Computed values

Calculations on the reaction O-H* + MgCp2 → O-Mg(C5H5)* + CpH (first ligand exchange) on hydroxylated monoclinic HfO2(-111), with 2.3 terminal OH and 2.3 bridging OH per nm² (1.31 nm² cell) with r2SCAN+rVV10 (remark: not checked against measurements; other bonds change too) yield a reaction energy with reactants and products at infinite separation of -1.27 eV, a reaction energy from isolated reactants to adsorbed products (before desorption) of -2.00 eV and an energy cost of releasing the product molecule from the surface into the gas phase of 0.73 eV.
Calculations on a W atom (in F5W; bonded to 5 F, and to O of the surface) of the adsorbed product of the step WF6 → WF5* + F* on Ru(0001)-(2×2) with 0.25 ML of O in hcp sites (θ = 0.99 nm⁻²) with RPBE ΔSCF on r2SCAN+rVV10 geometries (remark: not checked against measurements; the product may have lower forms; less sure for a transition metal in a compound) yield a XPS chemical shift of W 4f7/2 vs. W bonded to 6 F in WF₆(g) (adsorbate-free surface work function added) of -5.83 eV.
With r2SCAN, we obtain for an O atom (bonded to 1 In, 1 Ga and 2 Zn; 3.69 Å from the defect) at an O vacancy holding two H (charge +2; as one H on metal and a hydroxyl; the missing O was bonded to 4 In; nearest metals In at 2.2 Å, In at 2.2 Å, In at 2.5 Å, Zn at 3.0 Å and In at 3.1 Å) in amorphous InGaZnO_x (In/Ga/Zn molar ratio 2/1/3) (remark: such values missed their lab check; a learned potential made the glass; includes a lasting rearrangement of the glass) a ¹⁷O quadrupole coupling constant (C_Q) of 1.39 MHz and an EFG asymmetry parameter η of 0.57.
With r2SCAN+rVV10, we obtain for an individual Zr atom on the (111) surface of Pt (remark: the program warned about an electronic state) a shortest distance to an Pt atom at the most stable adsorption site of 2.45 Å, a z_ad − z_top(clean) at the lowest-energy site of 1.81 Å, a Bader charge q in the most favorable site of 1.64 e, a Hirshfeld spin moment (absolute value) of the adsorbed atom at its global-minimum adsorption site of 0.00 μ_B and a hcp-site energy referenced to the fcc site of -0.070 eV.